Computed values

* Bi2Ti2O7 (Cc, #9), (110)-oriented surface: r2SCAN γ_surf 0.73 J m⁻²
* Zr4GaPb2N2 (P3m1, #156), (0001)-oriented surface: r2SCAN γ_surf 0.11 J m⁻²
* ZrRe2 (R-3m, #166), (01-18)-oriented surface: r2SCAN γ_surf 3.00 J m⁻²
* Mg2Zr5O12 (P1), (10-2) surface: r2SCAN γ_surf 1.11 J m⁻²
* HfTaB3 (Cmcm, #63), (170)-oriented surface: r2SCAN γ_surf 3.21 J m⁻²
* Mg2CdSb2 (Ibca, #73), (110)-oriented surface: r2SCAN γ_surf 0.46 J m⁻²
* Rb2CoSe2 (Ibam, #72), (130)-oriented surface: r2SCAN+rVV10 γ_surf 0.31 J m⁻²
* MgAlGe (Pnma, #62), (112)-oriented surface: r2SCAN γ_surf 0.60 J m⁻²